Computed values

Crystal & Space group & System & Functional & Remark & Result \\
\hline
diamond cubic Si & Fd-3m & complex of Au on a lattice site and Ge on a lattice site, charge 0, spin 3/2, about C3v symmetry, nucleus: Si with 4 Si at 2.36 Å, 5.94 Å from the atom with the most spin, mean of 6 alike & r2SCAN on HSE06 geometries & the ground state is unsure; the isotropic part lacks core polarization & isotropic ²⁹Si hyperfine coupling a -8.65 MHz; axial ²⁹Si hyperfine coupling b (A∥ = a + 2b) -1.56 MHz \\
P at the coincidence interface of Cu(111) with two sheets of graphene & - & one solute atom per 0.66 nm², matched at 12:13 surface cells, rotated by 16.1°, graphene strained by -1.5% and -1.5% & RPBE+D4 & the same calculation in r2SCAN missed its lab check; an idealized interface, with no sites tried inside the graphene & Rice-Wang change in the work of separation per solute atom (negative if embrittling) (solute on the graphene fracture surface) 4.93 eV \\
the reaction MoCp(CO)2* → MoCp(CO)* + CO* on Mo(111) & - & - & harmonic transition-state theory on RPBE//rev-vdW-DF2 & an adsorbate's ring lies on the surface, and has nearly left its metal; the saddle has no imaginary mode on a rigid slab & log10 of the backward rate constant in s⁻¹ (300 °C, per site at unit coverages) 8.0 \\
tetragonal HfSiO4 & I41/amd & Ti on the Hf site, charge -2, spin 1, about Cs symmetry, nucleus: Ti with 8 O at 2.12 to 2.71 Å, part of the defect and with the most spin & hybrid DFT (HSE06) & transition-metal guests' couplings missed their lab check; the orbital term is left out, and may be large & axial ⁴⁷Ti hyperfine coupling b (A∥ = a + 2b) -4.75 MHz \\
a-InGaO (In:Ga = 1:1) & - & O atom (neighbours In at 2.07 Å (which has 6 O), In at 2.08 Å (6 O), In at 2.11 Å (6 O)), quenched structure 7, no defects, broadening of 1 eV, energy axis shifted so the ZnO peak matches experiment & LAK with a full core hole on r2SCAN geometries & not checked against measurements; a learned potential made the glass & peak cross-section of the O K-edge absorption (1st of 2 peaks) 0.71 Mb; peak cross-section of the O K-edge absorption (2nd of 2 peaks) 0.88 Mb \\
hydroxylated (101) face of α-cristobalite (SiO2) bearing 4.9 Q³ silanols per nm² & - & etch step (*CH2)Si(CH3)3 + HF(g) → *CH3 + SiF(CH3)3(g) (HF breaking the last Si-C back bond), supercell cross-section 1.63 nm² & transition-state theory on HSE06-D3(BJ)//r2SCAN+rVV10 & r2SCAN+rVV10 missed its lab check on barriers & log10 of the rate of crossing the barrier in s⁻¹ (from the gas at 1 Torr, per free site, 25 °C) -14.1; log10 of the rate of crossing the barrier in s⁻¹ (from the gas at 1 Torr, per free site, 250 °C) -7.2; log10 of the rate of crossing the barrier in s⁻¹ (from the gas at 1 Torr, per free site, 600 °C) -3.5; log10 of the rate constant of crossing the barrier in s⁻¹ (from the adsorbed state, 25 °C) -13.1; log10 of the rate constant of crossing the barrier in s⁻¹ (from the adsorbed state, 250 °C) -2.1; log10 of the rate constant of crossing the barrier in s⁻¹ (from the adsorbed state, 600 °C) 3.7 \\
gas-phase dissociative electron attachment e⁻ + FeCp(NH2) → FeCp + NH2⁻ & - & - & CCSD(T)//ωB97X-D3(BJ) & not checked against measurements; a ground state's spin is unsure & thermochemical threshold energy at 0 K 2.96 eV \\
a-GaZnO (Ga:Zn = 1:1) & - & O atom (neighbours Ga at 1.84 Å (which has 4 O), Ga at 1.92 Å (5 O), Zn at 1.97 Å (4 O)), quenched structure 6, no defects, broadening of 1 eV, energy axis shifted so the ZnO peak matches experiment & r2SCAN with a full core hole & not checked against measurements; a learned potential made the glass & peak cross-section of the O K-edge absorption (1st of 3 peaks) 1.24 Mb; peak cross-section of the O K-edge absorption (2nd of 3 peaks) 1.02 Mb; peak cross-section of the O K-edge absorption (3rd of 3 peaks) 0.48 Mb \\
elementary step Si3H8* ⟶ SiH3SiH2* + SiH3* on CoSi2(111) (Si termination) precovered with 3.6 CO/nm² & - & cell cross-section 1.12 nm^2 & rev-vdW-DF2 & this method missed its lab check on clean surfaces' barriers & activation barrier from the adsorbed reactant 0.85 eV; energy of the transition state relative to the gas-phase reactant 0.36 eV; energy of the transition state less that on the clean surface, both relative to the gas 0.12 eV \\
4H-SiC & P63mc & B on Si's site next to Cl on C's site, 4H polytype, charge -1, spin 1/2, on the hexagonal site of C and the quasi-cubic site of Si, about C1 symmetry, nucleus: Si with 3 C at 1.83 to 1.84 Å and 1 Cl at 2.44 Å, with the most spin & PBEsol on HSE06 geometries & - & net spin on the atom (in its Voronoi cell) 0.252 electrons \\
wurtzite GaN & - & complex of Fe on the Ga site and a native N interstitial, charge 0, spin 2, about Cs symmetry, nucleus: Ga with 4 N at 1.93 to 1.96 Å, 3.18 Å from the atom with the most spin, mean of 2 alike & hybrid DFT (HSE06) & the isotropic part lacks core polarization & principal ⁶⁹Ga hyperfine value (smallest in size) 4.57 MHz; principal ⁶⁹Ga hyperfine value (middle in size) 5.40 MHz; principal ⁶⁹Ga hyperfine value (largest in size) 7.77 MHz \\
bare (100) surface of Si0.5Ge0.5, p(2×2) reconstructed with tilted dimers & - & etch step SOCl2(g) → Cl (on 1 Si) + SOCl (on 1 Ge) (SOCl2 breaking its S-Cl bond), supercell cross-section 1.22 nm² & r2SCAN+rVV10 & not checked against measurements; no saddle was found; one random arrangement of the alloy; the barrier from the intact adsorbed state is unknown & activation barrier (from the start of the path) 0.00 eV \\
clean m-HfO2(-111) & - & N atom (in C8H24N4Ta; bonded to 2 C and Ta; N-C 1.45 to 1.46 Å, N-Ta 2.02 Å) of the adsorbed product of the step Ta(NMe2)5 → Ta(NMe2)4* + NMe2*, surface coverage 0.76 nm⁻² & r2SCAN ΔSCF on r2SCAN+rVV10 geometries & not checked against measurements; the product may have lower forms & core-level N 1s binding-energy shift (relative to N bonded to 2 C and Ta in gaseous Ta(NMe2)5, a mean over 5 such atoms) 0.39 eV; initial-state part of the N 1s shift (relative to N bonded to 2 C and Ta in gaseous Ta(NMe2)5, a mean over 5 such atoms) 1.44 eV; final-state (screening) part of the N 1s shift (relative to N bonded to 2 C and Ta in gaseous Ta(NMe2)5, a mean over 5 such atoms) -1.05 eV \\
zinc-blende-type GaN alloyed with Zn and Mo at cation fractions of 25% and 8.33%, respectively & - & fully relaxed, single Ga32Zn12Mo4N48 SQS & DFT-PBEsol & not checked against measurements & lattice constant a 4.539 Å \\
O vacancy close to the Ge(001)/GeO2 interface & - & 1.9 Å into the amorphous GeO2 from interface 1, total charge 0, reaction: Ge-Ge + H2O → Ge-OH + H-Ge & r2SCAN+rVV10 & one path at one site in one model; may include a change elsewhere in the stack; not checked against measurements & forward barrier 1.64 eV \\
B4 ZnO & - & complex of Cu on the Zn site and a Li interstitial defect, charge +1, spin 1/2, about C1 symmetry, nucleus: O with 4 Zn at 1.96 to 1.98 Å, 4.79 Å from the atom with the most spin & hybrid DFT (HSE06) & - & isotropic ¹⁷O hyperfine coupling a -1.15 MHz; axial ¹⁷O hyperfine coupling b (A∥ = a + 2b) -0.56 MHz; quadrupole coupling eQVzz/h of ¹⁷O 0.16 MHz; field-gradient asymmetry η 0.38; net spin on the atom (in its Voronoi cell) 0.003 electrons; net p spin on the atom (in its PAW sphere) 0.002 electrons \\
oxidative addition PtCl2(CO)(g) + GeH4(g) → PtH(GeH3)Cl2(CO)(g) & - & - & PBE0-D3(BJ) on a saddle from the learned potential OrbMol-v2 & not checked against measurements; DFT didn't confirm this saddle & transition-state electronic energy relative to the separated reactants (singlet path, step 2 of 2) -94.3 kJ/mol \\
freestanding anatase (I41/amd) TiO2 (101) slab with 6 cation layers & - & 2×1 supercell, non-passivated, 1 La_Ti and 1 F_O in each 39 Å² cell, dopants placed in the outermost cation layer & r2SCAN on r2SCAN+rVV10 geometries & the same calculation in r2SCAN+rVV10 missed its lab check & segregation energy from the film's middle (negative if favorable) -1.700 eV per La \\
V_S–N complex near the a-SiO2/1L-MoS2 interface & - & 1L-MoS2 side of interface 1, defect-interface separation 1.5 Å & TASK & one site in one model; shallow levels aren't counted & stable charge with the Fermi level at the VBM of monolayer MoS2 1 e; stable charge with the Fermi level at the CBM of monolayer MoS2 -1 e \\
NiSi2(111)/α-quartz SiO2(0001) coincidence interface with Si and O terminations respectively, P on a Si site & - & lowest-energy site, one solute atom per 0.88 nm², 7:4 surface unit cell match, twist angle 19.1°, SiO2 strain 2.4% and 2.4% & DFT (r2SCAN) & an idealized interface, with no sites tried inside the SiO2; the partner has distorted & shortest P-Ni distance from the solute 2.35 Å; shortest P-Si distance from the solute 2.37 Å; shortest P-O distance from the solute 2.99 Å; Bader charge of the P solute -1.30 e; Voronoi volume of the P solute 16.5 Å³ \\
a-InZnO (In:Zn = 1:1) & - & O atom (bonded to 3 In and 1 Zn; 3.58 Å from the defect) at an O vacancy with one H 2.3 Å away (charge -1; as H on metal; the missing O was bonded to 1 In and 3 Zn; the metals nearest to the vacant site are In at 1.5 Å, Zn at 1.7 Å, Zn at 1.9 Å, Zn at 2.4 Å and Zn at 3.4 Å) & DFT (r2SCAN) & not checked against measurements; a learned potential made the glass; it may ionize in a larger cell; metals trap two of the electrons, and in HSE06 such forms are almost never as stable as charge +1; without the cell's charged background, about 0.2 eV higher per unit of positive charge; with the core hole its sign may differ & initial-state O 1s binding-energy shift (relative to its element's mean in the defect-free film) 0.26 eV; initial-state O 1s binding-energy shift (relative to the same atom without the defect) 0.44 eV \\
gas-phase ligand exchange Co(tmeda)Cl2 + SiH2I2 → Co(tmeda)ClI + SiH2ClI & - & tmeda: tetramethylethylenediamine & PBE0-D3(BJ)//ωB97X-D3(BJ) & not checked against measurements & activation enthalpy at 298 K (from separated reactants, quartet path) 37.1 kJ/mol \\
zincblende GaAs & F-43m & complex of C on the As site and Ga on the As site, charge 0, spin 1/2, about Cs symmetry, nucleus: As with 4 Ga at 2.46 to 2.48 Å, 3.79 Å from the atom with the most spin, mean of 2 alike & hybrid DFT (HSE06) & probably depends on the cell's size & quadrupole coupling eQVzz/h of ⁷⁵As 29.7 MHz; field-gradient asymmetry η 0.40; net spin on the atom (in its Voronoi cell) 0.028 electrons; net s spin on the atom (in its PAW sphere) 0.001 electrons; net p spin on the atom (in its PAW sphere) 0.015 electrons; net d spin on the atom (in its PAW sphere) 0.001 electrons \\
NH2/NH-terminated β-Si3N4(0001) (6.0 NH2/nm², 6.0 NH/nm²) & - & etch step (*N)Si(OH)3 + H2O(g) → *NH + Si(OH)4(g) (H2O breaking the last Si-N back bond, with a neighbouring group of the surface as the proton's relay; once the site has reacted with 2 H2O), supercell cross-section 1.50 nm² & transition-state theory on HSE06-D3(BJ)//r2SCAN+rVV10 with a ωB97M-V cluster correction & r2SCAN+rVV10 missed its lab check on barriers; a lower path may exist & log10 of the rate of crossing the barrier in s⁻¹ (from the gas at 1 Torr, per free site, 25 °C) -17.8; log10 of the rate of crossing the barrier in s⁻¹ (from the gas at 1 Torr, per free site, 250 °C) -8.0; log10 of the rate of crossing the barrier in s⁻¹ (from the gas at 1 Torr, per free site, 600 °C) -2.7; log10 of the rate constant of crossing the barrier in s⁻¹ (from the adsorbed state, 25 °C) -15.3; log10 of the rate constant of crossing the barrier in s⁻¹ (from the adsorbed state, 250 °C) -2.0; log10 of the rate constant of crossing the barrier in s⁻¹ (from the adsorbed state, 600 °C) 5.1 \\
amorphous In-Ga-Zn oxide (In:Ga:Zn = 2:3:1) & - & Ga atom (bonded to 4 O; 3.54 Å from the defect) at an O vacancy holding two H (charge +2; as one H on metal and a hydroxyl; the missing O was bonded to 2 In and 2 Ga; nearest metals Ga at 1.9 Å, Ga at 2.4 Å, In at 2.5 Å, In at 3.0 Å and In at 3.4 Å) & HSE06 on r2SCAN geometries & such values missed their lab check; a learned potential made the glass & quadrupole coupling C_Q of ⁷¹Ga -23.0 MHz \\
tetragonal SnZn2O4 & P4122 & Ag interstitial defect & hybrid DFT (HSE06) & - & distance from the Ag atom to its nearest neighbour, O (charge +2) 2.04 Å; distance from the Ag atom to its nearest neighbour, O (charge +1) 2.09 Å \\
isolated Fe adatom on the bare AlN(10-10) surface & - & - & transition-state theory on HSE06//r2SCAN+rVV10 with r2SCAN+rVV10's prefactor & the same calculation in r2SCAN+rVV10 missed its lab check on barriers & rate per path of hopping in the easiest direction (25 °C) 230000 s⁻¹; rate per path of hopping in the easiest direction (100 °C) 6e+06 s⁻¹; rate per path of hopping in the easiest direction (250 °C) 2.5e+08 s⁻¹; rate per path of hopping in the easiest direction (400 °C) 1.9e+09 s⁻¹ \\
reactant complex (RC) of the silylation RhCl3(g) + SiHCl3(g) → Rh(SiCl3)Cl2(g) + HCl(g) & - & spin singlet & ωB97M-V//ωB97X-D3(BJ) & not checked against measurements; a ground state's spin is unsure & enthalpy at 298 K relative to the separated reactants -55.2 kJ/mol \\
amorphous InGaZnO4 surface with OH at an areal density of 6.9 nm⁻² & - & N atom (in C12H33HfN4; bonded to H, 2 C and Hf) of reacted Hf(NEtMe)4 (turned into C12H33HfN4 (with H from the slab, on Ga and O)), surface coverage 0.43 nm⁻² & r2SCAN+rVV10 & one small patch, and a learned potential made the glass; the surface is metastable, as it has a lower form; other products may be lower & bond length N-H 1.02 Å; bond length N-C 1.48 Å; bond length N-Hf 2.41 Å; height above the adsorbate-free surface's top heavy atom 1.2 Å \\
α-Al2O3 & R-3c & complex of Ge on the Al site and Hf on the Al site, lowest formation energy configuration for each q & hybrid DFT (HSE06) & the supercell may bias an open shell's anisotropy; not checked against measurements & change in formation energy at a hydrostatic volume change of -1.5% (charge -1, Fermi level at the valence band top) 572 meV; change in formation energy at a hydrostatic volume change of +1.5% (charge -1, Fermi level at the valence band top) -558 meV; change in formation energy at +2% biaxial strain in the (001) plane (charge -1, Fermi level at the valence band top) -1696 meV; change in formation energy at -1% strain under uniaxial stress along [100] (charge -1, Fermi level at the valence band top) 262 meV; change in formation energy at +1% strain under uniaxial stress along [100] (charge -1, Fermi level at the valence band top) -307 meV \\
Ir(111) with no preadsorbed species & - & band of the antisymmetric deformation of CH3 bonded to C (mixed with the bend of CH bonded to two C and Pt; one mode per cell) at the reacting site after the step Pt(MeCp)Me3 → Pt(MeCp)Me2* + Me*, supercell cross-section 1.0 nm² & r2SCAN+rVV10 & such values missed their lab check in r2SCAN+rVV10; other bonds also changed, which the equation doesn't show; the product may have lower forms & harmonic wavenumber 1429 cm-1 \\
a-GaZnO (Ga:Zn = 5:1) & - & O atom (bonded to 3 Ga at 1.85 to 1.89 Å) (the 3rd highest in coupling of 3 such), defect-free, melt-quenched sample 6 & LAK on r2SCAN geometries & such values missed their lab check; a learned potential made the glass & quadrupole coupling C_Q of ¹⁷O 4.64 MHz \\